Simulation summary

Task: estimate the r2SCAN+rVV10 result for one He atom on free-standing monolayer 1H-MoS2 with a hole of one ring (three Mo and three S columns) (at the transition state for passing through).
Answer: harmonic wavenumber of the guest with the sheet held still (highest mode) 166 cm-1, harmonic wavenumber of the guest with the sheet held still (2nd highest mode) 130 cm-1 and real wavenumber along the path with the sheet held still 115 cm-1

Q: What does r2SCAN+rVV10 give for the band of the umbrella of CH3 bonded to Si (3 modes per cell) at the reacting site before the step O-SiMe3* + WF6 → O-WF5* + SiMe3F (earlier: SiMe3(NMe2) binds at O-H and loses NMe2 as HNMe2) on α-cristobalite SiO<sub>2</sub>(101) surface with 4.9 single silanol groups per nm² (cell area 1.6 nm²) (remark: such values missed their lab check in r2SCAN+rVV10)?
A: The harmonic wavenumber (intensity-weighted mean) is 1272 cm-1 and the harmonic wavenumber with D in place of H is 1013 cm-1.

Task: estimate the PBE0-D4//rev-vdW-DF2 result for solid Gd(C13H32N3Si2)2(C6H16NSi) (C13H32N3Si2 has SMILES CC(C)N=C([N-]C(C)C)N([Si](C)(C)C)[Si](C)(C)C, C6H16NSi has SMILES CC(C)[N-][Si](C)(C)C) (molecular crystal, space group P21/c, Z = 4 in the primitive cell, hypothetical structure based on the Ce analogue) (remark: the same calculation in rev-vdW-DF2 missed its lab check on differences between like compounds).
Answer: static sublimation energy (no vibrations) 148.4 kJ/mol, sublimation enthalpy at 298 K (estimated as the static energy minus 2RT) 143.5 kJ/mol and D4 dispersion part of the static sublimation energy 189.8 kJ/mol

Q: What does r2SCAN+rVV10//rev-vdW-DF2 give for the reaction HCOOH* → COOH* + H* on Ir(111) precovered with 1.9 acac per nm² (1.61 nm² cell, acac: acetylacetonate) (remark: not checked against measurements)?
A: The reaction energy (each species adsorbed separately) is -1.01 eV.

Task: estimate the G0W0@ωB97X-D3(BJ)//ωB97X-D3(BJ) result for gaseous WSF4 (name: tetrafluorosulfidotungsten) (remark: not checked against measurements).
Answer: binding energy of occupied level 7 (counted from the highest, with levels of like energy grouped) 17.1 eV, binding energy of occupied level 8 (counted from the highest, with levels of like energy grouped) 17.8 eV, binding energy of occupied level 9 (counted from the highest, with levels of like energy grouped) 17.8 eV, binding energy of occupied level 10 (counted from the highest, with levels of like energy grouped) 18.3 eV, binding energy of occupied level 11 (counted from the highest, with levels of like energy grouped) 22.3 eV and binding energy of occupied level 12 (counted from the highest, with levels of like energy grouped) 36.8 eV

Task: estimate the RPBE//r2SCAN+rVV10 result for the etch step XeF2(g) → F (on 1 C) + XeF (on 1 C) (XeF2 breaking its Xe-F bond) on bare diamond(100) with symmetric dimers (2×1) (1.01 nm² surface cell) (remark: not checked against measurements; its electronic state is in doubt; r2SCAN+rVV10's magnetism here may be an artefact).
Answer: activation barrier (from the adsorbed state) -0.05 eV, transition-state energy (relative to the separated reactants) 0.16 eV, reverse barrier 1.77 eV and overall barrier (largest rise from any state to a later one) 0.21 eV

Q: What does TASK on r2SCAN geometries give for As-substituted GaN (P63mc, N-site dopant fraction 6.25%, dopant concentration 2.7×10²¹ cm⁻³) (without spin-orbit coupling, periodic arrangement of neutral dopant atoms, undoped bulk r2SCAN cell dimensions) (remark: not checked against measurements; the valence band edge is ill-defined)?
A: The shift on doping of the lowest level into which the valence band edge splits is -0.233 eV, the spectral weight of the lowest level into which the valence band edge splits is 61 %, the shift on doping of the second-lowest level into which the valence band edge splits is 1.226 eV and the spectral weight of the second-lowest level into which the valence band edge splits is 30 %.

Task: estimate the binary-encounter-Bethe (BEB) theory on G0W0 levels//ωB97X-D3(BJ) result for gaseous SbCl2Br (name: bromodichloroantimony) (remark: not checked against measurements).
Answer: total electron-impact ionization cross section at 100 eV 14.4 Å², total electron-impact ionization cross section at 200 eV 10.8 Å², total electron-impact ionization cross section at 500 eV 6.01 Å² and total electron-impact ionization cross section at 1000 eV 3.56 Å²

Q: What does LAK with a full core hole on r2SCAN geometries give for an O atom (neighbours Zn at 2.05 Å (which has 4 O), In at 2.09 Å (6 O), In at 2.09 Å (6 O), In at 2.19 Å (6 O)) in amorphous In-Zn mixed oxide with a molar In-to-Zn ratio of 5:1 (no defects, quench #2, broadening = 1 eV, energy calibrated to expt. ZnO peak) (remark: such values missed their lab check; a learned potential made the glass)?
A: The onset of the O K-edge absorption (where the cross-section reaches 0.25 Mb) is 531.59 eV, the centroid of the O K-edge absorption (over 528 to 548 eV) is 538.81 eV, the peak energy of the O K-edge absorption (1st of 3 peaks) is 532.8 eV, the peak energy of the O K-edge absorption (2nd of 3 peaks) is 536.5 eV and the peak energy of the O K-edge absorption (3rd of 3 peaks) is 541.0 eV.

Task: estimate the r2SCAN + T-matrix and Boltzmann transport result for tellurium-site arsenic in zinc telluride (ZnTe) ([defect] = 1×10²⁰ cm⁻³, q = -1, ignoring scattering from mobile carriers) (remark: this method missed its lab check on dopants that give free carriers; the defect's scattering is probably a little low).
Answer: reduction of the lattice thermal conductivity at 300 K 10 % and added thermal resistivity at 300 K 6.2 m K/kW

Task: estimate the r2SCAN on r2SCAN+rVV10 geometries result for the reaction Ge-Ge + H2S → Ge-SH + H-Ge of one molecule with one Ge-Ge bond in GeSe in the amorphous state (lowest value found among bonds of this type) (remark: barely checked against measurements; a learned potential made the glass; probably about 0.2 eV too low, to judge by coupled cluster on molecules; includes a lasting rearrangement of the glass).
Answer: transition-state energy (relative to the free gas and the empty glass) 1.22 eV

Task: estimate the CCSD(T)//ωB97X-D3(BJ) result for the gas-phase dissociative ionization e⁻ + SnMe3(GeH3) → SnMe2(GeH3)⁺ + CH3 + 2 e⁻ (remark: not checked against measurements).
Answer: thermochemical threshold energy at 0 K 9.39 eV

Task: estimate the LAK with a full core hole on r2SCAN geometries result for an O atom (neighbours Zn at 1.93 Å (which has 4 O), Ga at 2.00 Å (5 O), Zn at 2.01 Å (4 O), Zn at 2.04 Å (5 O)) in amorphous Ga-Zn mixed oxide with a molar Ga-to-Zn ratio of 1:2 (no defects, quench #5, broadening = 1 eV, energy calibrated to expt. ZnO peak) (remark: such values missed their lab check; a learned potential made the glass).
Answer: onset of the O K-edge absorption (where the cross-section reaches 0.25 Mb) 531.82 eV, centroid of the O K-edge absorption (over 528 to 548 eV) 538.82 eV, peak energy of the O K-edge absorption (1st of 4 peaks) 534.9 eV, peak energy of the O K-edge absorption (2nd of 4 peaks) 538.3 eV, peak energy of the O K-edge absorption (3rd of 4 peaks) 541.4 eV and peak energy of the O K-edge absorption (4th of 4 peaks) 547.1 eV

Q: What does TASK give for a Si dangling bond (backed by three C) with N in place of the Si near the interface of SiO2 on the polar faces of 4H-SiC (model 3) (0.7 Å into the 4H-SiC from interface 1, the Si face, (0001), of 4H-SiC against SiO2) (remark: one site in one model; one charge is only metastable; the same calculation in HSE06 missed its lab check)?
A: The transition level above valence band of 4H-SiC (-1/-2) is 3.11 eV.

Task: estimate the DD-PBE0 on HSE06 geometries result for nitrogen-site carbon adjacent to aluminum-site magnesium in aluminum nitride (AlN) (charge 0, spin 1, about Cs symmetry, nucleus: C with 3 Al at 1.95 to 2.03 Å and 1 Mg at 2.24 Å, part of the defect and with the most spin) (remark: the ground state is unsure).
Answer: isotropic ¹³C hyperfine coupling a 18.9 MHz, axial ¹³C hyperfine coupling b (A∥ = a + 2b) -30.7 MHz and net spin on the atom (in its Voronoi cell) 1.310 electrons

Task: estimate the r2SCAN on r2SCAN+rVV10 geometries result for a C atom (in CH3; bonded to 3 H, and to Ge of the surface) of reacted GaMe3 (split into C2H6Ga (on Ge) and CH3 (on Ge)) on H/Ge(100)-(2×1) (1 ML, one H per dimer atom) (adsorbed at an areal density of 0.78/nm²) (remark: other products may be lower).
Answer: Bader charge of C (ground state) -0.44 e, Bader charge of C (with the core hole, counting its charge) -1.25 e and adsorbate's gain of Bader electrons with the core hole (which overstates the charge transfer) 0.45

Q: What does HSE give for Cl on S's site next to N on S's site in 2H-MoS2 (P63/mmc) (2H polytype, at the measured lattice, charge 0, C3v symmetry, local vibrational mode: the 3rd highest of 3, mostly of atoms other than the defect's N, in a phonon gap) (remark: its lab check passed, but had no case like this)?
A: The harmonic wavenumber is 263 cm-1.

Task: estimate the ωB97M-V//ωB97X-D3(BJ) result for the gas-phase dissociation Se(tBu)2⁺ → Se(tBu) + tBu⁺ (remark: not checked against measurements).
Answer: dissociation energy at 0 K 1.29 eV

Task: estimate the RPBE//r2SCAN+rVV10 result for the etch step (*Si)GeCl3 + Cl(g) → *Si• + GeCl4(g) (Cl• breaking the last Ge-Si back bond, from the Ge side; once the site has reacted with 2 Cl2) on Si0.5Ge0.5(100)-(2×1), with one Cl on each dimer atom (at a site where one Ge atom starts bonded to Cl at 2.17, Cl at 2.17, Cl at 2.17, Si at 2.52 Å, 1.22 nm² cell) (remark: not checked against measurements; includes the strain of a crowded layer; its electronic state is in doubt; one random arrangement of the alloy; without the halogen atom's spin-orbit coupling).
Answer: reaction energy (from the separated reactants to the adsorbed products, before desorption) -4.65 eV

Task: estimate the r2SCAN with semicore states result for an O atom (bonded to 1 In, 1 Ga and 2 Zn at 1.85 to 2.14 Å) in In-Ga-Zn oxide (amorphous, 5:1:6 metal atomic ratio) (pristine, quenched model 7) (remark: such values missed their lab check; a learned potential made the glass; the sign means little, as η is near 1).
Answer: quadrupole coupling C_Q of ¹⁷O 1.65 MHz

Task: estimate the ωB97M-V/SMD//B3LYP-D4 result for the wet-etch step in which HF in water breaks the Si–Si bond of the SiH<sub>3</sub>-SiH<sub>3</sub> model of silicon (extra explicit waters: 4, etchant: 1 M, mechanism: associative) (remark: this method missed its lab check).
Answer: Gibbs energy of the reactant complex relative to the separated reactants (25 °C) 29.0 kJ/mol, Gibbs energy of the first transition state relative to the separated reactants (Si-F forms and 2 H transfers, 25 °C) 84.6 kJ/mol, Gibbs energy of the intermediate relative to the separated reactants (adduct, 25 °C) 78.1 kJ/mol and Gibbs energy of the product complex relative to the separated reactants (25 °C) -61.7 kJ/mol

Q: What does DD-PBE0 on HSE06 geometries give for silicon-site phosphorus adjacent to silicon-site phosphorus in zircon (ZrSiO<sub>4</sub>) (charge +1, spin 1/2, about Cs symmetry, nucleus: O with 1 P at 1.52 Å and 2 Zr at 2.27 to 2.34 Å, 2.27 Å from the atom with the most spin) (remark: this charge is never the stable one)?
A: The isotropic ¹⁷O hyperfine coupling a is 6.83 MHz, the axial ¹⁷O hyperfine coupling b (A∥ = a + 2b) is -0.94 MHz, the quadrupole coupling eQVzz/h of ¹⁷O is -5.32 MHz and the net spin on the atom (in its Voronoi cell) is 0.038 electrons.

Q: What does r²SCAN give for hafnium-site lutetium adjacent to lithium at an interstitial site in baddeleyite-type hafnia (charge 0, atom: Li with 5 O at 1.81 to 2.19 Å, 2 Hf at 2.44 to 2.83 Å and 1 Lu at 2.59 Å, part of the defect)?
A: The Bader charge of Li (ground state) is 0.83 e.

Task: estimate the r2SCAN+rVV10 result for the reaction Bi (adatom) + Si (top layer) → Bi (top layer) + Si (adatom) (an adatom's exchange into the top layer) on clean Si(001)-2×1 (2.36 nm² cell) (remark: not checked against measurements).
Answer: reaction energy -0.12 eV